the CCHCHCHC* + O* → CCHCHCC* + OH* step on the (10-15) surface of Ru was studied in harmonic transition-state theory on optB88-vdW//rev-vdW-DF2 (remark: the same calculation in rev-vdW-DF2 missed its lab check on barriers), where its log10 of the forward rate constant in s⁻¹ at 200 °C, per site at unit coverages equals -5.2, its log10 of the forward rate constant in s⁻¹ at 300 °C, per site at unit coverages equals -2.0, its log10 of the forward rate constant in s⁻¹ at 400 °C, per site at unit coverages equals 0.3 and its log10 of the reverse rate constant in s⁻¹ at 300 °C, per site at unit coverages equals 2.5.

Within harmonic transition-state theory on RPBE//rev-vdW-DF2, the reaction CoH(PF2)(PF3)2* → CoH(PF3)2* + PF2* on Al/Co-terminated CoAl(110) (remark: the program warned about an electronic state) is found to have a log10 of the forward rate constant in s⁻¹ at 200 °C of 7.3, a log10 of the forward rate constant in s⁻¹ at 300 °C of 8.3, a log10 of the forward rate constant in s⁻¹ at 400 °C of 9.0 and a log10 of the reverse rate constant in s⁻¹ at 300 °C, per site at unit coverages of 6.5.

the reaction cod* → cyclo[CCH2CH2CHCHCH2CH2CH]* + H* on Rh(211) (cod: 1,5-cyclooctadiene) was studied in harmonic transition-state theory on optB88-vdW//rev-vdW-DF2 (remark: the same calculation in rev-vdW-DF2 missed its lab check on barriers), where its log10 of the forward rate constant in s⁻¹ at 200 °C equals 8.0, its log10 of the forward rate constant in s⁻¹ at 300 °C equals 8.8, its log10 of the forward rate constant in s⁻¹ at 400 °C equals 9.4, its log10 of the reverse rate constant in s⁻¹ at 300 °C, per site at unit coverages equals 6.9 and its base-10 logarithm of the reactive sticking coefficient at 300 °C equals 0.0.

Within harmonic transition-state theory on rev-vdW-DF2, the elementary step cyclo[CH$_{2}$CH$_{2}$CH$_{2}$CH$_{2}$CH$_{2}$]* ⟶ cyclo[CH$_{2}$CH$_{2}$CH$_{2}$CH$_{2}$CH]* + H* on the Ru/Si-terminated (110) facet of RuSi in the CsCl structure (remark: this method missed its lab check on barriers) is found to have a log10 of the forward rate constant in s⁻¹ at 200 °C of 2.3, a log10 of the forward rate constant in s⁻¹ at 300 °C of 4.1, a log10 of the forward rate constant in s⁻¹ at 400 °C of 5.4, a log10 of the reverse rate constant in s⁻¹ at 300 °C, per site at unit coverages of 9.0 and a base-10 logarithm of the reactive sticking coefficient at 300 °C of -7.4.

the reaction MoCl4* + Zn* → MoCl3* + ZnCl* on Mo(110) precovered with 14.3 Zn per nm² (1.12 nm² cell) was studied in harmonic transition-state theory on r2SCAN+rVV10//rev-vdW-DF2 (remark: the same calculation in rev-vdW-DF2 missed its lab check on clean surfaces' barriers; may be too fast, as any rise to the separated fragments isn't counted), where its log10 of the forward rate constant in s⁻¹ at 200 °C, per site at unit coverages equals 4.9, its log10 of the forward rate constant in s⁻¹ at 300 °C, per site at unit coverages equals 6.3 and its log10 of the forward rate constant in s⁻¹ at 400 °C, per site at unit coverages equals 7.4.

CH$_{3}$I(ads) → CH$_{3}$(ads) + I(ads) on Si-terminated Mo$_{3}$Si(110) was studied in harmonic transition-state theory on RPBE//rev-vdW-DF2, where its log10 of the forward rate constant in s⁻¹ at 200 °C equals 3.5, its log10 of the forward rate constant in s⁻¹ at 300 °C equals 5.1, its log10 of the forward rate constant in s⁻¹ at 400 °C equals 6.2, its log10 of the reverse rate constant in s⁻¹ at 300 °C, per site at unit coverages equals -5.1 and its base-10 logarithm of the reactive sticking coefficient at 300 °C equals -9.4.

Within harmonic transition-state theory on optB88-vdW//rev-vdW-DF2, CHNH$_{2}$* ⟶ CHNH* + H* at the Si-terminated (011) facet of RhSi (MnP structure type, lattice constants b < a < c) (remark: the same calculation in rev-vdW-DF2 missed its lab check on barriers; the barrier may be too low, as DFT didn't follow the whole path) is found to have a log10 of the forward rate constant in s⁻¹ at 200 °C of 6.1, a log10 of the forward rate constant in s⁻¹ at 300 °C of 7.2, a log10 of the forward rate constant in s⁻¹ at 400 °C of 8.0 and a log10 of the reverse rate constant in s⁻¹ at 300 °C, per site at unit coverages of 5.7.

Within harmonic transition-state theory on rev-vdW-DF2, CH$_{2}$CCHCH(ads) → CH$_{2}$CCHC(ads) + H(ads) on Si-terminated PtSi(011) (axes b < a < c) (remark: this method missed its lab check on barriers) is found to have a log10 of the forward rate constant in s⁻¹ at 200 °C of -10.0, a log10 of the forward rate constant in s⁻¹ at 300 °C of -5.9, a log10 of the forward rate constant in s⁻¹ at 400 °C of -3.1 and a log10 of the reverse rate constant in s⁻¹ at 300 °C, per site at unit coverages of 3.2.

the reaction TiCpCl2* → TiCpCl* + Cl* on Al-terminated γ-TiAl(110) was studied in harmonic transition-state theory on rev-vdW-DF2 (remark: this method missed its lab check on barriers), where its log10 of the forward rate constant in s⁻¹ at 200 °C equals 9.8, its log10 of the forward rate constant in s⁻¹ at 300 °C equals 10.4, its log10 of the forward rate constant in s⁻¹ at 400 °C equals 10.7 and its log10 of the reverse rate constant in s⁻¹ at 300 °C, per site at unit coverages equals 11.3.

Within harmonic transition-state theory on RPBE//rev-vdW-DF2, Ir(111): cyclo[CH(O)CHCHCHCHCH]* → cyclo[CCHCH(O)CHCHCH]* + H* is found to have a log10 of the forward rate constant in s⁻¹ at 200 °C of 3.5, a log10 of the forward rate constant in s⁻¹ at 300 °C of 5.3, a log10 of the forward rate constant in s⁻¹ at 400 °C of 6.5 and a log10 of the reverse rate constant in s⁻¹ at 300 °C, per site at unit coverages of 8.9.

the reaction Al(CH3CH(CH2)CH3)Br* → AlBr* + CH3CH(CH2)CH3* on Al-terminated Al3Ta(110) was studied in harmonic transition-state theory on RPBE//rev-vdW-DF2, where its log10 of the forward rate constant in s⁻¹ at 200 °C equals 1.0, its log10 of the forward rate constant in s⁻¹ at 300 °C equals 3.0 and its log10 of the forward rate constant in s⁻¹ at 400 °C equals 4.4.

the dissociation of adsorbed PH into adsorbed H and P on Si-terminated NiSi$_{2}$(111) was studied in harmonic transition-state theory on rev-vdW-DF2 (remark: this method missed its lab check on barriers), where its log10 of the forward rate constant in s⁻¹ at 200 °C equals 12.0, its log10 of the forward rate constant in s⁻¹ at 300 °C equals 12.2, its log10 of the forward rate constant in s⁻¹ at 400 °C equals 12.3 and its log10 of the reverse rate constant in s⁻¹ at 300 °C, per site at unit coverages equals 7.8.

the reaction AlHCl2* → AlCl2* + H* on W(110) was studied in harmonic transition-state theory on r2SCAN+rVV10//rev-vdW-DF2 (remark: the same calculation in rev-vdW-DF2 missed its lab check on barriers), where its log10 of the forward rate constant in s⁻¹ at 200 °C equals 11.7, its log10 of the forward rate constant in s⁻¹ at 300 °C equals 11.9, its log10 of the forward rate constant in s⁻¹ at 400 °C equals 12.1 and its base-10 logarithm of the reactive sticking coefficient at 300 °C equals 0.0.

Within harmonic transition-state theory on RPBE//rev-vdW-DF2, HN(CH$_{3}$)$_{2}$(a) → N(CH$_{3}$)$_{2}$(a) + H(a) on the Si-terminated (112) face of the tetragonal polymorph of MoSi$_{2}$ is found to have a log10 of the forward rate constant in s⁻¹ at 200 °C of 4.0, a log10 of the forward rate constant in s⁻¹ at 300 °C of 5.6, a log10 of the forward rate constant in s⁻¹ at 400 °C of 6.7, a log10 of the reverse rate constant in s⁻¹ at 300 °C, per site at unit coverages of -0.3 and a base-10 logarithm of the reactive sticking coefficient at 300 °C of -6.2.

Within harmonic transition-state theory on r2SCAN+rVV10//rev-vdW-DF2, Ti(NH$_{2}$)F(a) → TiF(a) + NH$_{2}$(a), TiN(100), N/Ti termination (remark: the same calculation in rev-vdW-DF2 missed its lab check on barriers; the saddle is mainly another motion than the bond's breaking) is found to have a log10 of the forward rate constant in s⁻¹ at 200 °C of -7.9, a log10 of the forward rate constant in s⁻¹ at 300 °C of -4.1, a log10 of the forward rate constant in s⁻¹ at 400 °C of -1.4 and a log10 of the reverse rate constant in s⁻¹ at 300 °C, per site at unit coverages of 12.7.

the reaction tmm* → CH2C(CH)CH2* + H* on N-terminated ε-TaN(10-11) (tmm: trimethylenemethane) was studied in harmonic transition-state theory on rev-vdW-DF2 (remark: this method missed its lab check on barriers), where its log10 of the forward rate constant in s⁻¹ at 200 °C equals 4.7, its log10 of the forward rate constant in s⁻¹ at 300 °C equals 6.1, its log10 of the forward rate constant in s⁻¹ at 400 °C equals 7.1 and its log10 of the reverse rate constant in s⁻¹ at 300 °C, per site at unit coverages equals 3.0.